## rhombohedral cesium hexafluoroantimonate (CsSbF6) [R-3, rhombohedral], (11-20) surface, 12.2 Å film
revPBE+D3 results
E_vac − E_CBM: 4.62 eV

## NaCl-type thallium bromide, (001) surface, 6.8 Å film
r2SCAN+SOC results
E_vac − E_CBM: 2.61 eV

## EuB6 [Pm-3m], neutral Eu vacancy, 28-atom cell, B-rich
DFT (PBEsol) results
formation energy: 2.04 eV

## TaIrCo2 [P4/mmm], neutral Co-on-Ta antisite, 32-atom cell
DFT (PBEsol) results
remark: doubtful
net spin magnetic moment per cell: 7.686 Bohr magnetons

## B1 magnesium selenide
MACE-MPA-0+D3(BJ) (machine-learned potential) results
ΔE_f: -1.33 eV per atom
experiment: formation enthalpy -272 kJ/mol (NaCl type (B1), 298 K)

## Sn2SiC [R3m]
DFT (LDA) results
a-axis length: 3.836 angstrom
lattice constant c: 19.34 angstrom

## K3P [P63/mmc], (0001) surface, 10.1 Å film
DFT (PBE) results
γ_surf: 0.21 J/m²

## TaVC [P-3m1], Mo substituting for V, 1 in 8
PET-OMAD-S (machine-learned potential) results
substitution energy E_sub: 0.31 eV

## rhombohedral scandium chloride (ScCl3) [R-3, rhombohedral], atomically thin sheet, 1 layer
PET-OMat-S+D3(BJ) (machine-learned potential) results
ΔE_f: -2.37 eV per atom

## orthorhombic Al5NP4 [Imm2, orthorhombic], (100) surface, 7.5 Å film
DFT (PBE) results
E_vac − E_VBM: 5.65 eV

## zincblende gallium antimonide [F-43m, cubic]
DFT (LDA) results
a-axis length: 6.048 angstrom
density: 5.750 g cm⁻³
mean nearest-neighbour (NN) spacing: 2.619 angstrom
smallest interatomic separation: 2.619 angstrom
experiment: a = 6.1 Å (cubic), density 5.61 g/cm³ (cubic)

## Ti2MnCo [Fm-3m], V substituting for Ti, 1 in 16
DFT (PBEsol) results
substitution energy E_sub: 0.53 eV

## orthorhombic LiCaN [Pnma, orthorhombic], (010) surface, 5.4 Å film
DFT (PBEsol) results
calculated direct band gap: 0.612 eV

## orthorhombic tin monoxide (SnO) [Pmn21, orthorhombic], atomically thin sheet, 1 layer
optB88-vdW results
cleaving energy: 0.30 J/m²

## B1 zinc oxide, (001) surface, 14.9 Å film
PW91 results
E_vac − E_CBM: 4.28 eV
experiment: ZnO (wurtzite, P63mc): electron affinity 4.35 eV

## monoclinic TaW2MoSi8 [P2/m, monoclinic], neutral V_Si (next to 1 Mo, 5 Si, 2 Ta and 2 W), 24-atom cell, from the pure elements
DFT (PBE) results
formation energy: 2.81 eV

## monoclinic ordered Ga0.5Al0.5As [Cm, monoclinic], (010) surface, 8.0 Å film
DFT (LDA) results
remark: doubtful: it includes the strain energy of another functional's geometry
γ_surf: 0.77 J/m²

## rutile titanium dioxide [P42/mnm, tetragonal], neutral H_i, 24-atom cell
DFT (PBEsol) results
largest atomic shift in the host crystal: 0.260 angstrom

## orthorhombic Au2SiP2 [Cmcm, orthorhombic]
DFT (PBE) results
near-Fermi-level density of states (DOS, window half-width ≈ 0.4 eV): 0.339 states/eV per atom

## tetragonal ordered Hf0.5Ti0.5N [P4/mmm, tetragonal], neutral V_Hf, 32-atom cell, from the pure elements
PET-MAD-S 1.6 (machine-learned potential) results
formation energy: 2.85 eV

## cubic copper disulfide (CuS2) [Pa-3, cubic], (001) surface, 8.6 Å film
DFT (PBE) results
near-Fermi-level density of states (DOS, window half-width ≈ 0.2 eV): 0.539 states/eV per atom

## orthorhombic Ba7Ga4As9 [Pmmn, orthorhombic], neutral V_As (site 5 of 5), 40-atom cell, from the pure elements
AM05 results
remark: doubtful: it includes the strain energy of another functional's geometry
formation energy: 1.92 eV

## rhombohedral ordered Cd0.5Zn0.5S [R3m, rhombohedral], (11-20) surface, 7.9 Å film
DFT (PBEsol) results
E_vac − E_CBM: 4.06 eV

## tetragonal CoPtGeSi [P4mm, tetragonal]
DFT (PBE) results
remark: doubtful
near-Fermi-level density of states (DOS, window half-width ≈ 0.4 eV): 0.540 states/eV per atom